Calculated properties

- Cd1 Pb4 S4 Se1 (#160): r2SCAN (remark: without LO-TO splitting) highest-frequency Γ mode without LO–TO splitting 240 cm⁻¹
- Mo1 Se8 Sn2 W1 (#156): r²SCAN+rVV10 (remark: without LO-TO splitting) highest-frequency Γ mode without LO–TO splitting 324 cm⁻¹
- A15 Mo3Ir: r2SCAN (remark: without LO-TO splitting) highest-frequency Γ mode without LO–TO splitting 270 cm⁻¹
- Al1 Cu7 (#225): PET-OMat-S (machine-learned potential) (remark: without LO-TO splitting) highest-frequency Γ mode without LO–TO splitting 297 cm⁻¹
- B2 Ba1 Ge1 O6 (#148), +0.75% uniaxial deformation along [0001]: r2SCAN (remark: without LO-TO splitting) highest-frequency Γ mode without LO–TO splitting 1239 cm⁻¹
- Ag4 Ga1 In1 Zn2 (#65): PET-OMat-S (machine-learned potential) (remark: without LO-TO splitting) highest-frequency Γ mode without LO–TO splitting 156 cm⁻¹
- Ag1 Br1 Cl3 Ga1 (#1), -1% uniaxial deformation along [100]: PET-OMAD-S (machine-learned potential) (remark: without LO-TO splitting) highest-frequency Γ mode without LO–TO splitting 351 cm⁻¹
- Pb2SnBr6 (R-3m), at 1 GPa: rVV10 (remark: without LO-TO splitting) highest-frequency Γ mode without LO–TO splitting 159 cm⁻¹
- Au1 Cu1 I4 Rb1 Tl1 (#5), +1% uniaxial deformation along [100]: PBEsol (remark: without LO-TO splitting) highest-frequency Γ mode without LO–TO splitting 251 cm⁻¹
- Cd1 P2 Rb4 (#166): PBEsol (remark: without LO-TO splitting) highest-frequency Γ mode without LO–TO splitting 341 cm⁻¹
- K2 Pt1 Se2 (#71), using the K2PtS2 cell parameters: PBEsol (remark: without LO-TO splitting) highest-frequency Γ mode without LO–TO splitting 246 cm⁻¹
- SrCu2S2 (I4/mmm): PET-MAD-S 1.6 (machine-learned potential) (remark: without LO-TO splitting) highest-frequency Γ mode without LO–TO splitting 314 cm⁻¹
- Al6 Cu2 Pt3 Rh1 (#107), +1% isotropic strain within the (001) plane: PET-OMat-S (machine-learned potential) (remark: without LO-TO splitting) highest-frequency Γ mode without LO–TO splitting 333 cm⁻¹
- Ge3 Pb1 Si3 Sn1 (#6), +0.8% isotropic strain within the (001) plane: PBEsol (remark: without LO-TO splitting) highest-frequency Γ mode without LO–TO splitting 349 cm⁻¹
- In1 Li1 Rh2 (#225): r2SCAN (remark: without LO-TO splitting) highest-frequency Γ mode without LO–TO splitting 377 cm⁻¹
- C5 Si3 Ta2 (#156), -1.5% uniaxial deformation along [0001]: r2SCAN (remark: without LO-TO splitting) highest-frequency Γ mode without LO–TO splitting 841 cm⁻¹
- Ag1 Cl6 Ir1 K2 (#164): Hartree-Fock (remark: without LO-TO splitting) highest-frequency Γ mode without LO–TO splitting 316 cm⁻¹
- Mn2SnSe4 (Cmmm): r2SCAN (remark: without LO-TO splitting) highest-frequency Γ mode without LO–TO splitting 231 cm⁻¹
- Co1 Ta5 (#12): PET-OMat-S (machine-learned potential) (remark: without LO-TO splitting) highest-frequency Γ mode without LO–TO splitting 183 cm⁻¹
- CTe2 (Ibam): rVV10 (remark: without LO-TO splitting) highest-frequency Γ mode without LO–TO splitting 998 cm⁻¹
- Ga1 In1 S1 Te1 (#164), -0.5% isotropic strain within the (0001) plane: r²SCAN+D3(BJ) (remark: without LO-TO splitting) highest-frequency Γ mode without LO–TO splitting 285 cm⁻¹
- Pt1 S3 Se3 Ta2 (#156): r²SCAN+rVV10 (remark: without LO-TO splitting) highest-frequency Γ mode without LO–TO splitting 354 cm⁻¹
- Se2 Te2 V1 W1 (#156): r²SCAN+rVV10 (remark: without LO-TO splitting) highest-frequency Γ mode without LO–TO splitting 335 cm⁻¹
- MgLuCu3Ag (R3m), on the lattice of MgScCu3Ag: PBEsol (remark: without LO-TO splitting) highest-frequency Γ mode without LO–TO splitting 300 cm⁻¹